DFT results

the surface reaction SiH3OC(CH3)(CHC(CH3)(O))_ads → acac_ads + SiH3_ads on Ni(111) (acac: acetylacetonate) was studied in RPBE//rev-vdW-DF2 (remark: not checked against measurements; a lower, chelated state may have been missed), where its reaction energy at infinite separation of the adsorbed species equals -0.39 eV.

CH3CCH3(a) → CH3CCH2(a) + H(a) on NiSi(111)-Ni/Si was studied in r2SCAN+rVV10//rev-vdW-DF2 (remark: not checked against measurements), where its reaction energy at infinite separation of the adsorbed species equals -1.13 eV.